DFT results

Crystal; Symmetry; System; Functional; Remark; Result
α-quartz GeO2; -; As substituting for O (As_O); DD-RSH-CAM; "the host's gap may be too wide; this method missed its lab check"; "transition level above valence band (+4/+3) 3.29 eV; transition level below conduction band (+4/+3) 5.38 eV; transition level above valence band (+3/+1) 4.01 eV; transition level below conduction band (+3/+1) 4.66 eV; transition level above valence band (+1/0) 4.50 eV; transition level below conduction band (+1/0) 4.16 eV"
Ru-substituting Al at the [001] symmetric tilt Σ5 (310) grain boundary in CsCl-type RuAl; -; substituting on the most compressed Ru site, one antisite atom per 0.84 nm²; DFT (r2SCAN); not checked against measurements; segregation energy from a substitutional site in bulk RuAl (negative if bound) 0.93 eV
bixbyite In2O3; -; S substituting for O (S_O); DFT (r2SCAN); -; "distance from the S atom to its nearest neighbour, O (charge +6) 1.51 Å; displacement of the S atom from the lattice site (charge +6) 1.89 Å; distance from the S atom to its nearest neighbour, O (charge +4) 1.60 Å; displacement of the S atom from the lattice site (charge +4) 1.88 Å; distance from the S atom to its nearest neighbour, O (charge +2) 1.70 Å; displacement of the S atom from the lattice site (charge +2) 0.94 Å"
calcium-doped ZrO2, monoclinic P21/c polymorph, 3.12% cation-site substitution, 1.56% of O sites vacant as compensation; -; clamped to the polar phase's (111) plane at +3% biaxial strain, in its own lowest orientation, one quasi-random Zr31CaO63 cell; r2SCAN+rVV10; not checked against measurements; energy relative to the polar Pca21 film -38.7 meV per formula unit
Cl adsorbed on clean NiAl(110), coverage 13.0 nm⁻²; -; reaction HCl(g) → Cl(surface) + 1/2 H2(g), 0.92 nm² cell; RPBE//r2SCAN+rVV10; "r2SCAN+rVV10 missed its lab check; a rebuilt layer, which a real surface needn't reach"; mean reaction energy (from zero up to this coverage) -0.58 eV
OsAl intermetallic; Pm-3m; Cl diffusing interstitially, at the highest saddle for diffusion in three dimensions, Cl next to 3 Al and 2 Os; DFT (r2SCAN); -; "shortest Cl-Al distance 2.08 Å; shortest Cl-Os distance 2.17 Å; distance of Cl from the nearest ideal Os site 1.59 Å; length of Cl's hop 1.28 Å"
an O vacancy in amorphous In-Ga-Zn oxide (In:Ga:Zn = 5:1:6); -; 162-atom sample no. 6, Fermi level at the conduction band minimum, against ½O2; HISS; "a learned potential made the glass; not checked against measurements"; "formation energy at the most stable site (charge +2) 3.16 eV; formation energy at the most stable site (charge 0) 2.79 eV"
gas-phase reaction ZrF4 + N2H4 → Zr(NH2NH)F3 + HF; -; -; PBE0-D3(BJ)//ωB97X-D3(BJ); the same calculation in ωB97M-V missed its lab check on transition metals' reaction enthalpies; reaction enthalpy at 298 K 57.1 kJ/mol